Crystal, Symmetry, Case, Method, Result
In2Ga6TeSe7, "P3m1, trigonal", +1.8% shear deformation between [1-100] and [0001], DFT (LDA), theoretical bandgap 0.35 eV
Pt2Cu3Al5, "P4/mmm, tetragonal", "biaxial ε∥ = +0.75%, (001) plane", DFT (PBE), strain energy Es 0.575 meV/atom; ⟨σ∥⟩ (tension positive) 0.532 GPa